Compound; Symmetry; Case; Method; Remark; net magnetization [μB per atom]; experimental value
(111) cubic Al2Ti6C surface; No. 225; 4.7 Å film; BEEF-vdW; -; 0.70; -
(010) monoclinic AuFeLa3 surface; No. 12; 3.8 Å film; HSE06; -; 0.02; -
MgPt4Ni2Pd2; Imm2; -; BLYP; -; 0.14; -
(100) tetragonal Ni2PdCo surface; No. 119; 7.1 Å film; HISS; doubtful: the cells may be in different spin or electronic states, so their differences needn't come from the stated change; 1.00; -
(010) orthorhombic Rh6MnCr5 surface; No. 65; 16.9 Å film; PBEsol; "not the ground state; doubtful"; 0.37; -
monoclinic Sn2VTi2S10; No. 12; two-dimensional (2D) nanosheet, 1 layer; r2SCAN; -; 0.07; -
monoclinic Co6Ni5; No. 12; -; HSE06; -; 1.41; -
monoclinic VHf4S8Se2; No. 8; two-dimensional (2D) nanosheet, 1 layer; rVV10; -; 0.07; -
monoclinic Cu5NiPt4; No. 12; -; optPBE-vdW; -; 0.03; -
tetragonal Mn2LuGe2; No. 139; -; r2SCAN; -; 1.00; -
GaFeV; -; (110)-cut slab, about 10 Å thick, with In for the outermost Ga; r2SCAN; doubtful; 0.05; -
Cu2MnGeS4; Fmm2; -; r2SCAN; -; 0.62; -
trigonal NiBa2F6; No. 164; -; SCAN+rVV10; -; 0.22; -
(100) orthorhombic FeNb2Ta3 surface; No. 65; 9.0 Å film; r2SCAN; -; 0.20; -
orthorhombic Fe2C; No. 57; -; GAM; -; 1.26; Fe2C (ε): saturation moment per atom = 1.15 μB
(110) tetragonal NiCo2B surface; No. 82; 11.8 Å film; r2SCAN; doubtful: the cells may differ in a second way, such as a distortion that only some of them made, so their differences needn't come from the stated change; 0.86; -
tetragonal AgAu4Mn; No. 123; -; BEEF-vdW; not the ground state; 0.72; -
(10-10) hexagonal Fe3W2Si surface; No. 194; 4.1 Å film; HSE06; -; 1.32; -
monoclinic AlMnTe4; No. 10; two-dimensional (2D) nanosheet, 2 layers; LDA (VWN); -; 0.46; -
MnFe2Co; P-6m2; (11-20) surface, 4.9 Å film; PBEsol; -; 2.28; -
(0001) rhombohedral Mn2MgF6 surface; No. 148; 10.1 Å film; PBEsol; -; 1.11; -
Sr2CoReO6; P21/c; (010) surface, 11.0 Å film; r²SCAN+rVV10; "not the ground state; doubtful"; 0.20; -
monoclinic Ni2Pd8Fe; No. 12; -; PBEsol; -; 0.68; -
(11-20) trigonal VCrRbCl6 surface; No. 149; 12.4 Å film; r2SCAN; -; 0.67; -
Cu4ScP2; -; (11-20)-cut slab, about 8 Å thick (on the ordered crystal's own axes), with Co for the outermost Cu; LDA; -; 0.27; -
MnTlCs2Cl6; -; (110)-cut slab, about 8 Å thick (on the ordered crystal's own axes), with F for the outermost Cl; HSE06; -; 0.40; -
orthorhombic CrSbS3; No. 62; -; PBEsol; -; 0.60; -
SmCu2Sn2; P4/nmm; -; mTASK; -; 1.20; -
(010) monoclinic VHfO4 surface; No. 13; 10.2 Å film; r²SCAN+D3(BJ)-ATM; -; 0.17; -
(100) tetragonal Zn2AuMn surface; No. 119; 8.0 Å film; vdW-DF2; -; 0.97; -
CaIrFeGe2; I-4m2; (100) surface, 4.1 Å film; PBEsol; -; 0.49; -
RuSrSi2; -; (010)-cut slab, about 8 Å thick (on the ordered crystal's own axes), with Fe for the outermost Ru; PBEsol; -; 0.20; -